[r2SCAN+rVV10] free-standing (011) slab of monoclinic (P21/c) Hf0.5Zr0.5O2 with 8 cation layers, Hf and Zr in alternate planes, with 1 × (O replaced by 2 Cl) on each face per 38 Å² cell (remark: the same calculation in HSE06 missed its lab check; the k-mesh can miss a band edge): ionisation energy (from the bulk band edge, face with the higher vacuum level) = 8.77 eV, ionisation energy (from the bulk band edge, face with the lower vacuum level) = 8.73 eV
[r2SCAN+rVV10] a free-standing (-111) film of 6 cation layers cut from monoclinic (P21/c) ZrO2, with 2 H2O taken up on each face, doped with 1 Si for Zr per 44 Å² cell, dopants in the middle layers (remark: not checked against measurements; sensitive to the arrangement of H; the k-mesh can miss a band edge): ionisation energy (face with the higher vacuum level) = 6.68 eV, ionisation energy (face with the lower vacuum level) = 6.22 eV, electron affinity (face with the higher vacuum level) = 2.65 eV, electron affinity (face with the lower vacuum level) = 2.18 eV, calculated band gap (counting any surface states) = 4.0 eV
[one-shot HSE06 on r2SCAN+rVV10 orbitals and geometries] unsupported 10-cation-layer slab model of the rutile (P42/mnm) TiO2 (001) surface, 2×2 cell, with 4 HF taken up on each face per 84 Å² cell (remark: not checked against measurements; sensitive to the arrangement of H; the k-mesh can miss a band edge): ionisation energy (mean of both faces) = 8.37 eV
[one-shot HSE06 on r2SCAN+rVV10 orbitals and geometries] free-standing wurtzite (P6_3mc) ZnO(10-10) slab with 6 cation layers, 2×1 cell, bare, doped with 1 Be for Zn per 34 Å² cell, dopants in the outermost cation layer (remark: not checked against measurements; the k-mesh can miss a band edge): ionisation energy (face near the dopants) = 6.88 eV, ionisation energy (far face) = 7.01 eV, electron affinity (face near the dopants) = 4.41 eV, electron affinity (far face) = 4.53 eV, calculated band gap (counting any surface states) = 2.5 eV
[one-shot HSE06 on r2SCAN+rVV10 orbitals and geometries] a free-standing (01-11) film of 6 cation layers cut from hexagonal (P-3m1) La2O3, indexed on a 3.9 × 3.9 × 6.1 Å cell, at +2% biaxial strain, bare (remark: not checked against measurements; the k-mesh can miss a band edge): ionisation energy (mean of both faces) = 5.66 eV, electron affinity (mean of both faces) = 0.97 eV, calculated band gap (counting any surface states) = 4.7 eV
[r2SCAN+rVV10] free-standing (101) slab of tetragonal (P42/nmc) HfO2 with 6 cation layers, indexed on a 3.6 × 3.6 × 5.2 Å cell, with 2 H2O taken up on each face, doped with 2 La for Hf and 1 O vacancy per 45 Å² cell, dopants in the second cation layer at the face with the lower vacuum level before doping (remark: not checked against measurements; sensitive to the arrangement of H; the k-mesh can miss a band edge): ionisation energy (face with the higher vacuum level before doping) = 6.91 eV, ionisation energy (face with the lower vacuum level before doping) = 6.63 eV, electron affinity (face with the higher vacuum level before doping) = 2.76 eV, electron affinity (face with the lower vacuum level before doping) = 2.48 eV, calculated band gap (counting any surface states) = 4.2 eV
[one-shot HSE06 on r2SCAN+rVV10 orbitals and geometries] free-standing (-111) slab of monoclinic (P21/c) Hf0.5Zr0.5O2 with 6 cation layers, Hf and Zr in alternate planes, bare, doped with 2 Ga for Hf and 1 O vacancy per 44 Å² cell, dopants in the outermost cation layer (remark: not checked against measurements; the k-mesh can miss a band edge): ionisation energy (face near the dopants) = 7.74 eV, ionisation energy (far face) = 7.59 eV, electron affinity (face near the dopants) = 2.64 eV, electron affinity (far face) = 2.49 eV, calculated band gap (counting any surface states) = 5.1 eV
[r2SCAN+rVV10] a free-standing (110) film of 6 cation layers cut from tetragonal (P42/nmc) ZrO2, indexed on a 3.6 × 3.6 × 5.2 Å cell, with 1 HCl taken up on each face per 26 Å² cell (remark: not checked against measurements; it may have no barrier to the lower form; sensitive to the arrangement of H; only metastable; the k-mesh can miss a band edge): ionisation energy (face with the higher vacuum level) = 7.23 eV, ionisation energy (face with the lower vacuum level) = 7.10 eV, electron affinity (face with the higher vacuum level) = 3.34 eV, electron affinity (face with the lower vacuum level) = 3.21 eV, calculated band gap (counting any surface states) = 3.9 eV
[r2SCAN+rVV10] free-standing (001) slab of monoclinic (P21/c) ZrO2 with 6 cation layers, 2×1 cell, bare, doped with 1 Al for Zr and 1 interstitial H per 54 Å² cell, dopants in the middle layers (remark: not checked against measurements; the k-mesh can miss a band edge): ionisation energy (face with the higher vacuum level) = 8.18 eV, ionisation energy (face with the lower vacuum level) = 8.11 eV, electron affinity (face with the higher vacuum level) = 3.96 eV, electron affinity (face with the lower vacuum level) = 3.89 eV, calculated band gap (counting any surface states) = 4.2 eV
[one-shot HSE06 on r2SCAN+rVV10 orbitals and geometries] unsupported 7-cation-layer slab model of the (0001) surface of α-Al2O3 (corundum, R-3c), indexed on a 4.8 × 4.8 × 13.0 Å cell, 2×2 cell, bare, doped with 1 Sc for Al per 78 Å² cell, dopants in the second cation layer (remark: not checked against measurements; the k-mesh can miss a band edge): ionisation energy (face near the dopants) = 7.35 eV, ionisation energy (far face) = 7.47 eV, electron affinity (face near the dopants) = 1.19 eV, electron affinity (far face) = 1.31 eV, calculated band gap (counting any surface states) = 6.2 eV
[one-shot HSE06 on r2SCAN+rVV10 orbitals and geometries] unsupported 6-cation-layer slab model of the rutile (P42/mnm) TiO2 (110) surface, 2×1 cell, bare, doped with 2 La for Ti and 1 O vacancy per 38 Å² cell, dopants in the second cation layer (remark: not checked against measurements; the k-mesh can miss a band edge): ionisation energy (face near the dopants) = 8.42 eV, ionisation energy (far face) = 8.39 eV
[one-shot HSE06 on r2SCAN+rVV10 orbitals and geometries] I41/amd TiO2 (anatase) as a freestanding (101) slab 6 cation layers thick, 2×1 cell, bare, doped with 1 Ce for Ti per 39 Å² cell, dopants in the outermost cation layer (remark: not checked against measurements; the k-mesh can miss a band edge): ionisation energy (face near the dopants) = 6.90 eV, ionisation energy (far face) = 8.38 eV